DFT results

* MnTi$_3$O$_8$ [Cm]: HSE06 hybrid DFT reciprocal of the direction-averaged inverse hole effective mass 2.964 m₀, largest local magnetic moment (spin contribution) 2.626 μB
* In3Se2S2 [R3m], P substituting for S (site 1 of 2), 1 in 8: DFT-LDA N(E) within ~0.4 eV of E$_F$ 0.252 states/eV per atom
* Ge$_4$Si [Cm], B atom occupying a Si lattice site (B$_{\mathrm{Si}}$) (site 2 of 2), 1/6 substitution: HSE06 hybrid DFT theoretical largest E$_g$ near the Fermi energy 0.902 eV, theoretical occupied-unoccupied gap 0.000 eV [experimental value: undoped Ge0.8Si0.2 (alloy, Fd-3m): band gap 0.86 eV (single crystal)]
* W3MoSSe7 [Cm], neutral Mo-on-W antisite (next to 6 Se), 24-atom cell: r2SCAN+D3(BJ) average nearest-neighbor outward relaxation at the defect site -0.001 Å, displacement d$_{max}$ of the most displaced host atom 0.007 Å
* LaNbPO [P4/nmm], (100) surface, 12.0 Å film: r2SCAN meta-GGA N(E) within ~0.2 eV of E$_F$ 0.369 states/eV per atom
* Pd$_2$NpSi$_2$ [I4/mmm]: DFT (PBEsol) (remark: not the ground state) volume 17 Å3/atom
* HfGe$_2$ [Cmcm], neutral Ge-on-Hf antisite (Ge$_{\mathrm{Hf}}$), Hf-rich limit, 30-atom supercell: r2SCAN meta-GGA (remark: doubtful: it includes the strain energy of another functional's geometry) E$_{form}$ 4.6 eV
* Sr2ZnSb2 [Cmc21], (100) surface, 9.2 Å film: DFT-LDA theoretical smallest direct gap 0.595 eV
* ReBa$_2$LiN$_4$ [P2$_1$/m], Tc atom occupying a Re lattice site (Tc$_{\mathrm{Re}}$), 1/4 substitution: SevenNet-0+D3(BJ) (machine-learned potential) energy of substitution 0.7 eV
* CoNi3Cu4 [P-4m2], neutral Co-on-Ni antisite (next to 8 Cu and 4 Ni), 32-atom cell, from the pure elements: r2SCAN meta-GGA E$_{form}$ 0.2 eV
* InNb$_8$(110) surface [I4/mmm], 20.8 Å thin film: r2SCAN+rVV10 surface energy γ 2.9 J/m2
* Ga$_2$In$_3$Sc$_3$N$_8$ [P2/m], neutral In vacancy (V$_{\mathrm{In}}$) (site 2 of 2), 32-atom supercell: DFT-LDA (remark: doubtful: the moment doesn't fit the electron count, so bands are partly filled on this k-mesh) net μ$_{spin}$ per cell 0.652 μB, largest local magnetic moment (spin contribution) 0.069 μB